Within DFT-PBE, Pd4SnPbGe2 (Cc) (remark: doubtful: it includes the strain energy of another functional's geometry) is found to have an energy of mixing from Pd2SnGe and Pd2PbGe in the Pmn21 structure of 2.614 meV/atom.